{"compound": "rhombohedral YCo2Zn", "space_group": "R3m, rhombohedral", "system": "(11-20) surface plane, thickness t = 6.0 Å", "method": "hybrid DFT (HSE06)", "theoretical band gap [eV]": 0.00}
{"compound": "trigonal Sr3P2", "space_group": "P-3m1, trigonal", "system": "(10-10) surface plane, thickness t = 13.2 Å", "method": "WC", "work function φ [eV]": 3.48}
{"compound": "Ga3NP2", "space_group": "R3", "system": "Se substituting for P (site 2 of 2), 1 in 8", "method": "r2SCAN+D3(BJ)-ATM", "theoretical energy separation between the highest filled and lowest empty states [eV]": 0.000}
{"compound": "cubic Hf2MnRh", "space_group": "Fm-3m, cubic", "system": "(1 1 0) surface plane, thickness t = 9.0 Å", "method": "DFT (r2SCAN)", "remark": "doubtful: it includes the strain energy of another functional's geometry", "E_surf [J m-2]": 1.99}
{"compound": "Ti4Ga2CN", "space_group": "P-3m1", "system": "Pb substituting for Ti (next to 3 C), 1 in 16", "method": "DFT (r2SCAN)", "energy of substitution [eV]": 5.47}
{"compound": "hexagonal Nb5Si3", "space_group": "P63/mcm, hexagonal", "method": "DFT (LDA)", "mean density of states in a window of roughly ±0.4 eV centred on EF [states/eV per atom]": 0.722}
{"compound": "trigonal BaCa2Br6", "space_group": "P-31m, trigonal", "system": "(11-20) surface plane, thickness t = 14.7 Å", "method": "r2SCAN+D3(BJ)+SOC", "valence band maximum below the vacuum level [eV]": 7.22}
{"compound": "tetragonal Pd5Au2Te", "space_group": "I4/mmm, tetragonal", "system": "(1 0 0) surface plane, thickness t = 8.1 Å", "method": "DFT-PBEsol", "E_surf [J m-2]": 1.34}
{"compound": "tetragonal NiCu3", "space_group": "I4/mmm, tetragonal", "system": "point defect Pd_Ni, on 1 of 8 sublattice sites", "method": "WC", "mean density of states in a window of roughly ±0.4 eV centred on EF [states/eV per atom]": 0.587}
{"compound": "hexagonal TiCo3", "space_group": "P63/mmc, hexagonal", "method": "DFT-PBEsol", "mean density of states in a window of roughly ±0.4 eV centred on EF [states/eV per atom]": 1.224, "degree of spin polarisation around EF [%]": -51.31, "max. atomic spin moment ms [Bohr magnetons]": 1.085}
{"compound": "monoclinic Hg2Ge2P3As", "space_group": "C2, monoclinic", "system": "point defect S_P (site 2 of 2), on 1 of 12 sublattice sites", "method": "DFT (r2SCAN)", "theoretical energy separation between the highest filled and lowest empty states [eV]": 0.000}
{"compound": "Na2Cu2ZrS4", "space_group": "C2/m", "system": "(010) surface, 5.5 Å film", "method": "DFT-PBEsol", "E_surf [J m-2]": 0.76}
{"compound": "orthorhombic Zr2Ti2Fe2As3", "space_group": "Amm2, orthorhombic", "method": "DFT-PBEsol", "polycrystalline transverse sound velocity [km/s]": 3.264, "ΘD (elastic) [K]": 440.4}
{"compound": "rhombohedral ordered YTe0.5Se0.5", "space_group": "R3m, rhombohedral", "system": "point defect V_Y⁰ (site 2 of 2), 28-atom cell, μi = μi(pure element)", "method": "DFT (r2SCAN)", "defect formation enthalpy ΔHf [eV]": 1.57}
{"compound": "YLuInSc3Pd6", "space_group": "Imm2", "method": "optPBE-vdW", "formation enthalpy [eV/atom]": -0.86}
{"compound": "SrPtIn", "system": "(001) film, thickness t ≈ 14 Å (ordered-cell indices)", "method": "DFT-PBEsol", "a [Å]": 6.976, "cell length b [Å]": 6.976, "mean NN distance [Å]": 2.759, "separation of the outermost nuclei along the surface normal [Å]": 12.73}
{"compound": "Mn3Sb", "system": "(111) film, roughly 9 Å in thickness, outermost Mn sites occupied by Ni", "method": "hybrid DFT (HSE06)", "total magnetic moment per atom [μ_B/atom]": 1.69}
{"compound": "orthorhombic Fe5As", "space_group": "Cmmm, orthorhombic", "system": "(0 1 0) surface plane, thickness t = 17.8 Å", "method": "hybrid DFT (HSE06)", "theoretical band gap [eV]": 0.00}
{"compound": "monoclinic Ba2HfS4", "space_group": "P21/m, monoclinic", "system": "point defect V_S⁰ (site 3 of 3), 28-atom cell, μi = μi(pure element)", "method": "SevenNet-0 (machine-learned potential)", "defect formation enthalpy ΔHf [eV]": 2.49}
{"compound": "monoclinic HfTi3Zr8N4", "space_group": "C2/m, monoclinic", "method": "DFT (r2SCAN)", "mean interatomic distance between hafnium and its 2 nearest neighbouring atoms [Å]": 2.159, "mean interatomic distance between titanium and its 2 nearest neighbouring atoms [Å]": 2.054}
{"compound": "cubic MgTiFe4", "space_group": "F-43m, cubic", "system": "point defect Ag_Mg, on 1 of 4 sublattice sites", "method": "MVS", "remark": "doubtful", "mean density of states in a window of roughly ±0.4 eV centred on EF [states/eV per atom]": 0.722, "degree of spin polarisation around EF [%]": -53.53, "total magnetic moment per cell [Bohr magnetons]": 32.16, "max. atomic spin moment ms [Bohr magnetons]": 2.614}
{"compound": "triclinic Au3Ge2", "space_group": "P-1, triclinic", "system": "(1 0 0) surface plane, thickness t = 4.9 Å", "method": "hybrid DFT (HSE06)", "theoretical band gap [eV]": 0.00}
{"compound": "orthorhombic ordered Cs0.5Rb0.5H", "space_group": "Cmmm, orthorhombic", "system": "point defect Cs_Rb⁰, +1.2% biaxial (110) strain, 32-atom supercell, elemental reference states", "method": "AM05", "defect formation enthalpy ΔHf [eV]": -0.02}
{"compound": "Ru3CuAl4", "space_group": "Pmmm", "system": "neutral Ru vacancy (14-fold site), 32-atom cell, from the pure elements", "method": "DFT (r2SCAN)", "defect formation enthalpy ΔHf [eV]": 2.03}
{"compound": "Co2PdSi2", "space_group": "P4/mbm", "method": "r2SCAN-L", "remark": "doubtful: it includes the strain energy of another functional's geometry", "formation enthalpy [eV/atom]": -0.40}
{"compound": "orthorhombic BaSn2O3", "space_group": "Pnna, orthorhombic", "system": "point defect Sn_i⁰, 24-atom cell, μi = μi(pure element)", "method": "DFT (r2SCAN)", "defect formation enthalpy ΔHf [eV]": 3.06}
{"compound": "orthorhombic TiWRu6Al4", "space_group": "Pmmm, orthorhombic", "method": "DFT-PBEsol", "cell volume per atom [Å³ per atom]": 13.6}
{"compound": "tetragonal VCr7", "space_group": "I4/mmm, tetragonal", "system": "(1 0 0) surface plane, thickness t = 8.0 Å", "method": "DFT (r2SCAN)", "E_surf [J m-2]": 3.53}
{"compound": "tetragonal Hf2CoN2", "space_group": "I4/mmm, tetragonal", "system": "(0 0 1) surface plane, thickness t = 11.6 Å", "method": "hybrid DFT (HSE06)", "mean density of states in a window of roughly ±0.2 eV centred on EF [states/eV per atom]": 0.215}
{"compound": "tetragonal Rh2ZnGe", "space_group": "P4/mmm, tetragonal", "method": "r2SCAN+D3(BJ)-ATM", "theoretical band gap [eV]": 0.00}
{"compound": "Sc3AsTe", "space_group": "P21/m", "system": "Bi substituting for Sc (12-fold site), 1 in 18", "method": "r2SCAN+SOC", "mean density of states in a window of roughly ±0.4 eV centred on EF [states/eV per atom]": 0.700}
{"compound": "AgCu2Al2", "space_group": "P4/mbm", "method": "DFT-PBEsol", "mean density of states in a window of roughly ±0.4 eV centred on EF [states/eV per atom]": 0.270}